DFT results

Co6 Cu2 Fe1 Ni1 (space group Amm2) was studied in PET-OMat-S (machine-learned potential), where its lowest ω<sub>opt</sub>(Γ) (< 0 if imaginary) equals 74.65 cm-1.
Within HSEsol, Na2 P2 Th1 (space group P-3m1) is found to have a lowest ω<sub>opt</sub>(Γ) (< 0 if imaginary) of 120.8 cm-1.
Within PBEsol, Al2 Cu1 Pd6 (space group Fmmm) is found to have a lowest ω<sub>opt</sub>(Γ) (< 0 if imaginary) of 98.19 cm-1.
Within MACE-MPA-0 (machine-learned potential), Pt4 Si1 (space group P4/nmm) is found to have a lowest ω<sub>opt</sub>(Γ) (< 0 if imaginary) of 46.62 cm-1.